Relaxed structures from a DFT study of the reaction Mg(C5H5)2(g) + H* → MgC5H5* + C5H6(g) (exchange with a surface group; the molecule's C atom bonds to the surface group's H atom, and the rest of the molecule stays on the surface) at a surface N atom on H-covered InN(000-1)

They can include metastable forms and reference structures, such as a clean host or a free molecule. Learned potentials proposed many of the starting structures, and made any amorphous part.

A slab (C5H31In48MgN51), relaxed in r2SCAN+rVV10 with the first 45 atoms held:
136
Lattice="12.2549 0 0 -6.1275 10.6131 0 0 0 30" pbc="T T F"
H 3.659 0.852 6
H 9.687 2.743 6
H -1.092 3.481 6
H -2.468 4.389 6
H 3.56 6.281 6
H 5.036 7.019 6
H 3.659 7.927 6
H -2.567 9.818 6
H -1.092 10.556 6
N 4.085 0 6.337
N -2.042 3.538 6.337
N 4.085 7.075 6.337
H 10.213 0 6.707
H 1.021 1.769 6.707
H 7.149 1.769 6.707
H 4.085 3.538 6.707
H 1.021 5.307 6.707
H 7.149 5.307 6.707
H -2.043 7.075 6.707
H -5.106 8.844 6.707
H 1.021 8.844 6.707
In 4.085 0 8.457
In 10.213 0 8.457
In 1.021 1.769 8.457
In 7.149 1.769 8.457
In -2.042 3.538 8.457
In 4.085 3.538 8.457
In 1.021 5.307 8.457
In 7.149 5.307 8.457
In -2.043 7.075 8.457
In 4.085 7.075 8.457
In -5.106 8.844 8.457
In 1.021 8.844 8.457
N 2.042 0 9.145
N 8.17 0 9.145
N -1.021 1.769 9.145
N 5.106 1.769 9.145
N 2.042 3.538 9.145
N 8.17 3.538 9.145
N -1.021 5.307 9.145
N 5.106 5.307 9.145
N -4.085 7.075 9.145
N 2.042 7.075 9.145
N -1.021 8.844 9.145
N 5.106 8.844 9.145
In 2.055 -0.001 11.317
In 8.172 0.003 11.297
In 5.103 1.753 11.305
In 11.231 1.767 11.313
In 2.035 3.534 11.287
In 8.184 3.522 11.303
In -1.029 5.3 11.309
In 5.105 5.308 11.308
In -4.079 7.089 11.285
In 2.038 7.078 11.299
In 5.106 8.849 11.298
In -1.027 8.861 11.313
N 1.019 1.764 12.007
N 7.144 1.767 12.018
N -2.038 3.532 12.028
N 4.081 3.529 11.975
N 1.02 5.308 11.997
N 7.166 5.306 11.955
N -2.037 7.081 12
N 4.08 7.085 11.983
N 1.02 8.847 12.005
N 7.141 8.847 12.018
N 4.086 10.608 12.027
N 4.085 0.004 12.059
In 4.078 3.504 14.122
In 1.014 5.305 14.149
In 7.204 5.3 14.092
In 4.074 7.099 14.125
In 4.089 0.024 14.238
In 1.013 1.754 14.163
In 7.116 1.783 14.18
In -2.035 3.523 14.192
In -2.019 7.09 14.153
In 1.01 8.849 14.156
In 7.127 8.853 14.175
In 4.093 10.597 14.187
N 5.133 5.308 14.671
N 8.163 0.007 14.881
N 11.239 1.744 14.889
N 2.037 3.535 14.857
N 8.165 3.537 14.868
N -1.019 5.316 14.864
N -4.075 7.081 14.854
N 2.039 7.078 14.857
N -1.011 8.845 14.891
N 5.093 8.821 14.946
N -4.106 10.605 14.892
N 5.101 1.803 14.955
In 5.153 5.28 16.768
In 8.15 0.026 17.011
In 2.108 3.529 17.006
In 8.266 3.526 17.037
In -1.054 5.23 17.028
In -4.054 7.084 16.983
In 2.098 7.069 17
In 11.209 1.807 17.057
In 5.037 8.687 17.119
In -1.05 8.954 17.058
In -4.019 10.607 17.061
In 4.992 1.852 17.186
N 7.164 5.308 17.592
N 4.081 0.04 17.737
N 1.03 1.771 17.673
N 7.128 1.794 17.696
N -2.026 3.522 17.735
N 1.024 5.306 17.658
N -2.011 7.089 17.661
N 1.04 8.835 17.673
N 7.13 8.824 17.689
N 4.083 10.565 17.687
N 4.085 3.728 17.79
N 4.086 6.877 17.774
H 7.062 5.314 18.609
H 1.057 1.803 18.694
H 7.182 1.794 18.717
H 0.983 5.295 18.68
H -2.038 7.076 18.682
H -5.076 8.801 18.71
H 1.059 8.831 18.695
H 4.053 10.599 18.709
Mg 3.739 5.304 19.19
H 1.431 4.008 20.808
H 1.485 6.703 20.805
C 2.304 4.628 20.963
C 2.332 6.049 20.961
H 3.91 3.132 21.324
C 3.605 4.166 21.259
C 3.651 6.459 21.257
H 3.998 7.48 21.328
C 4.443 5.296 21.431
H 5.491 5.275 21.696
